Computed values

| Compound | Symmetry | Functional | Remark | Total magnetic moment per atom [μB/atom] |
|---|---|---|---|---|
| Ti3NiC | Cmcm | r²SCAN | - | 0.00 |
| Ca2O2F2 | C2/m | r²SCAN+rVV10 | - | 0.00 |
| NaGeSiN3 | Cm | HSE06+D3 | - | 0.00 |
| InAgK | P2_1/m | r²SCAN | - | 0.00 |
| alpha-NaVO3 | C2/c | r²SCAN+rVV10 | - | 0.00 |
| strontium fluorosilicate (SrSiF6) | R-3m | r²SCAN+rVV10 | - | 0.00 |
| Rb2V3O8 | P4bm | r²SCAN | the magnetic order is undecided | 0.08 |
| cadmium orthovanadate (Cd3V2O8) | P2_1 | r²SCAN | - | 0.00 |
| ZrTaTe4 | P-3m1 | r²SCAN+rVV10 | - | 0.00 |
| SnSrO2 | Pmmn | rev-vdW-DF2 | - | 0.00 |
| SnPaSb | I4/mmm | r²SCAN | - | 0.00 |
| Cu2Si | Fm-3m | r²SCAN | - | 0.00 |
| hafnium titanate (HfTiO4) | P2/c | r²SCAN+rVV10 | - | 0.00 |
| Ag2Al13 | P-1 | r²SCAN | - | 0.00 |
| CuSi | Immm | r²SCAN | - | 0.00 |
| CoWTeO6 | P21212 | r²SCAN+U+rVV10 | - | 0.00 |
| Sr4RhSn11O16 | P1 | r²SCAN | the magnetic order is undecided | 0.03 |
| Ca8Y7Bi8ZrSe32 | C2/m | r²SCAN | - | 0.00 |
| NdPt2Zn9 | I41/amd | r²SCAN | 4f moments left out | 0.00 |
| Sn8MnGe7F48 | Fmmm | r²SCAN0 | the magnetic order is undecided | 0.05 |
| CuScGe | Pnma | r²SCAN | - | 0.00 |
| antimony(III) telluride (Sb2Te3) | P-3m1 | r²SCAN+rVV10 | - | 0.00 |
| Ag8Ga7SbO16 | R-3m | HSE06 | - | 0.00 |
| Pd2ZrIn | Fm-3m | r²SCAN | - | 0.00 |
| ZnCa26F54 | Fm-3m | r²SCAN | - | 0.00 |
| ZrKS2 | R-3m | r²SCAN+rVV10 | - | 0.00 |
| gadolinium scandate (GdScO3) | Ibca | r²SCAN | - | 0.00 |
| CoW | P6_3/mmc | PBEsol | - | 0.00 |
| ZrSnB2O6 | R-3 | r²SCAN+rVV10 | - | 0.00 |
| Mo2Hg2O7 | P2/c | r²SCAN | - | 0.00 |
| CuCSeO3F3 | R-3 | r²SCAN+rVV10 | - | 0.00 |
| alpha-Sn3Co | - | r²SCAN | - | 0.00 |